First-principles data

According to transition-state theory on r2SCAN+rVV10, the reaction MoCp2H2 → MoH(C5H5)2* + H* (MoCp2H2 = bis(cyclopentadienyl)dihydridomolybdenum) at a full inhibitor layer of acetylacetone (enol) (bound by Hacac → C5H7O2* + ½ H2; 2.7 per nm²), less one molecule per cell, on bare W(110) (1.48 nm² cell, gas at 10 Pa) (remark: not checked against measurements; an unconfirmed saddle; assumes that the H is carried off; with estimated vibrations) has a log₁₀ of the net reaction rate per surface site (s⁻¹) at 150 °C, side reactions ignored of 4.2, a log₁₀ of the net reaction rate per surface site (s⁻¹) at 250 °C, side reactions ignored of 4.2 and a log₁₀ of the net reaction rate per surface site (s⁻¹) at 350 °C, side reactions ignored of 4.1.
According to r2SCAN+rVV10, Ru cluster with 6 atoms on Cu(111) (most favorable lying-down configuration) has a closest Ru···Ru contact within the cluster of 2.27 Å, a nearest-neighbor distance to a surface Cu atom of 2.47 Å, an overall charge state of the cluster from Bader charge analysis of -0.16 e, a total Hirshfeld spin moment of the cluster of 3.2 Bohr magnetons and an adhesion energy of the cluster to the support, without cluster relaxation energy (positive = attractive) of 12.65 eV.
According to rev-vdW-DF2//r2SCAN+rVV10, the reaction Zr(NMe2)4 → C8H23N4Zr* + H* (by C-H scission, on the surface's metal atoms; Zr(NMe2)4 = tetrakis(dimethylamido)zirconium) at a full inhibitor layer of aniline (bound by aniline → C6H6N* + ½ H2; 4.5 per nm²) on pristine TiN(100) (1.78 nm² periodic slab model) (remark: not checked against measurements; a higher saddle may lie on the way; an unconfirmed saddle; its electronic state is in doubt) has a transition-state energy relative to the adsorbed state of 3.17 eV.
At the HSE06 on r2SCAN geometries level, magnesium monoxide (MgO) in Fm-3m (under uniaxial tension along [110], all other stress components relaxed) (remark: the same calculation in r2SCAN missed its lab check; in r2SCAN an instability sets in before the peak) shows an ideal tensile strength (ITS) estimate at the critical strain from r2SCAN of 34.1 GPa.
At the PBEsol at r2SCAN's lattice level, the B_Si–Hᵢ center in diamond cubic elemental silicon in Fd-3m (charge 0, C3v symmetry, local vibrational mode: the 2nd highest of 3, 2-fold degenerate) shows a vibrational wavenumber in the harmonic approximation using a cell with 64 sites and a single k point of 663 cm^-1.
According to PW6B95-D3(BJ)//ωB97X-D3(BJ), the gas-phase ligand exchange RhF6 + Al(CH3)3 → Rh(CH3)F5 + Al(CH3)2F (remark: not checked against measurements; a species has a lower, rearranged form; a species is a high-lying quartet, not what would really form) has a H(products) − H(reactants) at 298 K of -280.0 kJ mol⁻¹.
According to r2SCAN meta-GGA, an O atom (bonded to 2 In and 2 Ga; to 3 In and 1 Ga without the defect; 3.49 Å from the defect) at interstitial H (charge +1; as a hydroxyl; nearest metals Ga at 2.4 Å, In at 2.4 Å, Ga at 2.6 Å, Ga at 2.6 Å and In at 2.8 Å) in amorphous In-Ga oxide (In:Ga = 2:1) (remark: not checked against measurements; a learned potential made the glass; includes a lasting rearrangement of the glass; without the cell's charged background, about 0.2 eV higher per unit of positive charge; with the core hole its sign may differ) has an O 1s XPS binding energy shift (initial-state approximation) referenced to the mean of all O sites in the defect-free film of 0.57 eV and an initial-state oxygen 1s core-electron binding energy minus that of the same atom without the defect of 0.66 eV.
At the HSE06-D3(BJ)//r2SCAN+rVV10 level, the reaction [C2H5O]* + MoF6 → F* + [C2H5O]MoF5 at a full inhibitor layer of ethanol (bound by EtOH + OH* → C2H5O* + H2O; 5.4 per nm²), less one molecule per cell, on a-Al₂O₃ with an OH site density of 7.2 sites/nm² (1.11 nm² periodic slab model) (remark: not checked against measurements; one patch of a glass that a learned potential made; the slab has a lower form) shows an E(adsorbed products) − E(separated reactants) of -1.71 eV and an overall energy change of reaction from isolated reactants to isolated products of -0.82 eV.